## rhombohedral CuAgTi$_3$TeP$_6$O$_{24}$ (R3, #146)
SCAN results
remark: doubtful: it includes the strain energy of another functional's geometry
formation energy: -2.42 eV per atom

## monoclinic ordered Si$_{0.5}$Ge$_{2.5}$N$_4$ (Cc, #9), C replacing N (C$_{N}$) (site 6 of 8), substitution level 1/16
HSE06@PBE results
remark: doubtful
calculated largest energy gap near the Fermi level: 2.578 eV

## zinc metagermanate ilmenite(11-20) slab, 10.0 Å thick film
vdW-DF results
remark: doubtful: it includes the strain energy of another functional's geometry
surface energy σ: 1.26 J/m2

## triclinic ordered Cd$_{0.5}$Zn$_{0.5}$S$_{0.125}$Te$_{0.875}$ (P1, #1)
DFT-PBE results
a: 4.454 Å
b lattice parameter: 9.942 Å
c: 11.86 Å

## MgTiO3 (C2/m), neutral O vacancy (3-fold site), 30-atom cell
DFT-PBEsol results
total spin moment per cell: 2 Bohr magnetons
maximum spin magnetic moment on a single atom: 0.344 Bohr magnetons

## hexagonal ordered AlSe$_{0.5}$S$_{0.5}$ (P-6m2, #187), ε$_{biaxial}$ = +1.5%, strain plane (0001) in the ordered-cell basis
PBE+D3(BJ) results
a: 3.691 Å
c: 15.86 Å

## monoclinic ordered ZnSn$_{0.5}$Ge$_{0.5}$N$_2$ (Pc, #7)
rVV10 results
calculated bandgap energy: 0.88 eV

## L10 AuCu(110) slab, 12.1 Å thick film
PBE+D3(BJ) results
remark: doubtful: it includes the strain energy of another functional's geometry
surface energy σ: 1.82 J/m2

## tetragonal ordered CaZr$_{0.5}$Ti$_{0.5}$O$_3$ (I4/m, #87)
MACE-MPA-0 (machine-learned potential) results
max. Γ phonon freq. (computed cell): 799.0 cm-1

## Hf3VSi4Ge4 (C222)
DFT-PBEsol results
Hf–neighbour distance averaged over the 10 closest atoms: 2.794 Å

## BaBi2Cl8 (C2/m)
DFT-PBEsol results
m$_e$*: 0.63 m0

## monoclinic ordered GeSe$_{0.5}$Te$_{0.5}$ (P2$_1$/m, #11)
rev-vdW-DF2 results
mean layer spacing: 11.70 Å